DFT results

At the r2SCAN level, tetragonal ScNi₂Zn₄ (No. 139) shows a shear modulus of 55.3 GPa, a Young's modulus of 145 GPa, a Poisson ratio of 0.31, a density of 7.37 g/cm³, a hydrostatic bulk modulus of 129 GPa and a universal anisotropy index of 0.91.